Calculated properties

Formula  Case  Functional  Remark  Bader charge of W (ground state) [e]  Bader charge of W (with the core hole, counting its charge) [e]  Range of the initial-state W 4f7/2 shifts over the like atoms (highest less lowest) [eV]
bare W(110) surface  surface W atom (bonded to 10 W, and to Cl of the adsorbate; level with the adsorbate-free surface's top heavy atom; one of 8 alike) beside reacted Si(nPr)Cl3 (split into C3H7Si (on W) and 3 × Cl (on W)), at a coverage of 0.88/nm²  r²SCAN on r²SCAN+rVV10 geometries  other products may be lower  0.15  -0.42  0.12